Computed values

DFT-PBEsol run on PdScNS in P4/mmm, tetragonal finished: lowest optical-branch frequency at the BZ center (negative for an imaginary mode) = -102.1 cm^-1, R(589 nm) = 45.57 %, 589 nm refractive index = 1.623, imaginary part of the refractive index at 589 nm = 2.247, 193 nm refractive index = 1.670, imaginary part of the refractive index at 193 nm = 1.774
MACE-MPA-0 (machine-learned potential) run on In2PbSe2Te2 in I-4m2, tetragonal finished: lowest optical-branch frequency at the BZ center (negative for an imaginary mode) = -107.0 cm^-1
DFT-PBEsol run on InCu2U2 in P4/mbm, tetragonal (remark: not the ground state) finished: lowest optical-branch frequency at the BZ center (negative for an imaginary mode) = 23.74 cm^-1
PET-OMat-S (machine-learned potential) run on BiCuCa in P6_3mc, hexagonal finished: lowest optical-branch frequency at the BZ center (negative for an imaginary mode) = 65.66 cm^-1
PET-MAD-S 1.6 (machine-learned potential) run on In4BSb5 in R-3m, rhombohedral finished: lowest optical-branch frequency at the BZ center (negative for an imaginary mode) = -185.4 cm^-1
SevenNet-0 (machine-learned potential) run on Cd2SrAs2 in P-3m1, trigonal, -0.8% uniaxial strain along [0001] finished: lowest optical-branch frequency at the BZ center (negative for an imaginary mode) = 51.01 cm^-1
DFT-PBEsol run on Lu2Ge2O7 (lutetium digermanate) in P4_32_12, tetragonal finished: lowest optical-branch frequency at the BZ center (negative for an imaginary mode) = 57.52 cm^-1, ε∞ (isotropic average) = 3.877, long-wavelength index of refraction (isotropic average) = 1.969, Δn (ne − no) = -0.008
PET-OMat-S+D3(BJ) (machine-learned potential) run on InAgSe2 in P-421m finished: lowest optical-branch frequency at the BZ center (negative for an imaginary mode) = 24.91 cm^-1
GFN1-xTB (tight binding) run on Al5InP6 in C222, orthorhombic finished: lowest optical-branch frequency at the BZ center (negative for an imaginary mode) = 77.85 cm^-1
MACE-MPA-0 (machine-learned potential) run on Sn3In3Ni4Sb2 in R3m, rhombohedral finished: lowest optical-branch frequency at the BZ center (negative for an imaginary mode) = 42.39 cm^-1
SevenNet-0+D3(BJ) (machine-learned potential) run on KSbBr4 in C2/m finished: lowest optical-branch frequency at the BZ center (negative for an imaginary mode) = -52.43 cm^-1
DFT-PBEsol run on Co2Pd3 in Cmmm, orthorhombic finished: lowest optical-branch frequency at the BZ center (negative for an imaginary mode) = 96.92 cm^-1